DFT results

compound; space group; case; theory; remark; result
YMnCo4; F-43m, no. 216; neutral Mn-on-Y antisite, 24-atom simulation cell; DFT-HSE06; -; "density of states within about 0.4 eV of the Fermi level 0.337 states/eV per atom; spin polarisation near the Fermi level -24.80 %; net spin moment of the cell 46.54 μB; largest spin moment on one atom 4.143 μB"
TcF2Cl2; Cmmm; neutral vacancy on the technetium sublattice (VTc), 30 atoms/cell; r2SCAN+rVV10; -; density of states within about 0.4 eV of the Fermi level 0.663 states/eV per atom
CuAl7; P4/mmm; copper-site silver (AgCu), 1 of 8 replaced; DFT (LDA); -; density of states within about 0.4 eV of the Fermi level 0.360 states/eV per atom
V3Al2C; P4132; carbon-site boron (B(C)), 1 of 4 replaced; optB86b-vdW; -; density of states within about 0.4 eV of the Fermi level 0.542 states/eV per atom
Rh5In6; Immm; indium-site lead (PbIn) (12-fold site), x_Pb = 8.33%; DFT-PBEsol; -; density of states within about 0.4 eV of the Fermi level 0.448 states/eV per atom
Y4AuAg3; P4/mmm; -; mBEEF; -; density of states within about 0.4 eV of the Fermi level 0.644 states/eV per atom
Hf2TiMo3N6; P1; -; DFT-r2SCAN; -; density of states within about 0.4 eV of the Fermi level 0.293 states/eV per atom
Y3NiSn5; P31m; -; DFT-PBEsol; -; density of states within about 0.4 eV of the Fermi level 0.600 states/eV per atom
copper; -; substitutional chromium dopant (CrCu), 1 of 27 replaced; PBEsol+SOC; -; "density of states within about 0.4 eV of the Fermi level 0.326 states/eV per atom; net spin moment of the cell 3.841 μB; largest spin moment on one atom 3.160 μB; largest orbital moment on one atom, in size 0.015 μB"
Hf5ZrN6; Cm; neutral vacancy on the nitrogen sublattice (VN) (site 4 of 6), 36 atoms/cell; r2SCAN+D3(BJ); -; density of states within about 0.4 eV of the Fermi level 0.252 states/eV per atom
Pd2Ge; P31m; palladium-site lithium (LiPd) (11-fold site), 1 of 18 replaced; optPBE-vdW; -; density of states within about 0.4 eV of the Fermi level 0.211 states/eV per atom
Fe2B3; P63/mmc; -; HISS; -; density of states within about 0.4 eV of the Fermi level 0.214 states/eV per atom
BaMgZn2Ga2; P-3m1; -; DFT-PBEsol; -; density of states within about 0.4 eV of the Fermi level 0.451 states/eV per atom
ThZn4; I4/mmm; zinc-site magnesium (MgZn) (4-fold site), 1 of 20 replaced; DFT-r2SCAN; -; density of states within about 0.4 eV of the Fermi level 0.514 states/eV per atom
barium silicide; P6/mmm; barium-site cesium (CsBa), x_Cs = 12.5%; HSE12; -; density of states within about 0.4 eV of the Fermi level 0.385 states/eV per atom
La5Si3O; P63/mcm; oxygen-site sulfur (SO), 1 of 4 replaced; vdW-DF-cx; -; density of states within about 0.4 eV of the Fermi level 0.688 states/eV per atom
Y8ZnAs3Te4; R-3m; -; DFT (LDA); -; density of states within about 0.4 eV of the Fermi level 0.443 states/eV per atom
InGeGaTe3; P3m1; gallium-site silicon (SiGa), 1 of 4 replaced; DFT-PBEsol; doubtful; density of states within about 0.4 eV of the Fermi level 0.360 states/eV per atom
CaMgIn; P4/nmm; -; mTASK; -; density of states within about 0.4 eV of the Fermi level 0.396 states/eV per atom
Pd7Al; Fm-3m; neutral Pd vacancy (next to 2 Al and 10 Pd), 32-atom cell; DFT-PBEsol; -; density of states within about 0.4 eV of the Fermi level 1.114 states/eV per atom
Mg5Ag4Cu; P4/mmm; -; r2SCAN+rVV10; doubtful; density of states within about 0.4 eV of the Fermi level 0.255 states/eV per atom
TiIrRh2; P4/mmm; -; DFT (LDA); -; density of states within about 0.4 eV of the Fermi level 0.859 states/eV per atom
Y8FeSb3Te2Se2; C2/m; -; DFT (LDA); -; density of states within about 0.4 eV of the Fermi level 0.550 states/eV per atom
WTiMo2S8; Imm2; -; r2SCAN+D3(BJ); -; density of states within about 0.4 eV of the Fermi level 0.250 states/eV per atom
Rh2CuGe; Fm-3m; -; DFT (LDA); -; density of states within about 0.4 eV of the Fermi level 0.439 states/eV per atom
Hf3TiSe6Te2; P2/m; -; DFT (LDA); -; density of states within about 0.4 eV of the Fermi level 0.316 states/eV per atom
cubic niobium(IV) carbide; -; niobium-site chromium (CrNb), 1 of 16 replaced; DFT-HSE06; -; "density of states within about 0.4 eV of the Fermi level 0.299 states/eV per atom; spin polarisation near the Fermi level 0.22 %; largest spin moment on one atom 2.552 μB"
Nb2Mo2S7Se; P3m1; -; TM; -; density of states within about 0.4 eV of the Fermi level 0.364 states/eV per atom
Mn2Fe4Co; C2; -; DFT-r2SCAN; -; "density of states within about 0.4 eV of the Fermi level 0.724 states/eV per atom; spin polarisation near the Fermi level -58.38 %; largest spin moment on one atom 3.599 μB"
Ta4Ga2N; Pbam; -; rev-vdW-DF2; -; density of states within about 0.4 eV of the Fermi level 0.394 states/eV per atom
Nb4W3; R-3m; niobium-site molybdenum (MoNb) (next to 5 Nb and 3 W), 1 of 16 replaced; DFT-PBEsol; -; density of states within about 0.4 eV of the Fermi level 0.755 states/eV per atom
Sc4CuC2Sb; P-6m2; antimony-site lead (PbSb), 1 of 4 replaced; DFT-r2SCAN; doubtful: the cells may differ in a second way, such as a distortion that only some of them made, so their differences needn't come from the stated change; density of states within about 0.4 eV of the Fermi level 0.475 states/eV per atom